| Compound | Symmetry | Functional | DOS near EF (about ±0.4 eV) [states/eV per atom] | Voigt–Reuss–Hill shear modulus [GPa] | E_VRH [GPa] | Poisson's ratio from the Hill-averaged bulk and shear moduli | Polycrystalline longitudinal sound velocity [km/s] | Polycrystalline transverse sound velocity [km/s] |
|---|---|---|---|---|---|---|---|---|
| Ti15Cd6Bi2As | Fmmm, no. 69 | DFT (PBEsol) | 0.998 | 39.49 | 106.0 | 0.343 | 4.703 | 2.301 |